DFT results

Formula  Symmetry  Theory  Average volume per atom [Å3/atom]
YPt4Ag  F-43m  r²SCAN  17.7